* free-standing ZrO₂ slab (parent phase: monoclinic P21/c, orientation: (001), cation layers: 3), adsorbate-free: HSE06 on r2SCAN+rVV10 geometries (remark: not checked against measurements; it may have no barrier to the lower form; only metastable; the k-mesh can miss a band edge) depth of the valence band maximum below the higher of the two surface vacuum levels 8.02 eV, ionization energy of the surface with the lower vacuum level 7.80 eV, electron affinity of the surface with the higher vacuum level 3.02 eV, E_EA on the low-vacuum-level side of the slab 2.80 eV, theoretical band gap (counting any surface states) 5.0 eV
* freestanding (101)-oriented tetragonal Hf₀.₅Zr₀.₅O₂ (P42/nmc) thin film with a thickness of 5 cation layers, 3.6 x 3.6 x 5.2 Å reference cell for hkl, interleaved Hf and Zr planes, top and bottom surfaces each with 4 HF adsorbed per 45 Å² cell: one-shot HSE06 on r2SCAN+rVV10 orbitals and geometries (remark: this method missed its lab check; it may have no barrier to the lower form; sensitive to the arrangement of H; only metastable; the k-mesh can miss a band edge) bulk-based ionization potential (IP) of the surface with higher E_vac 8.02 eV, IP (bulk VBM, lower-vacuum-level side) 7.99 eV
* freestanding HfO₂ membrane with (111) faces and 2 cation layers, derived from the polar oIII polymorph (Pca2_1), polar axis [001], no adsorbates: r2SCAN+rVV10 (remark: not checked against measurements; the k-mesh can miss a band edge) ionization energy at the positive polar face 6.46 eV, ionization energy of the negative polar surface 7.28 eV, P+ surface electron affinity 2.16 eV, E_ea (negatively polarised face) 2.99 eV, theoretical band gap (counting any surface states) 4.3 eV